Simulation summary

Within MACE-MPA-0 (machine-learned potential), V substituting for Si in Li2CdSiS4 in I-4 (1 in 4) is found to have a substitution energy of 0.17 eV.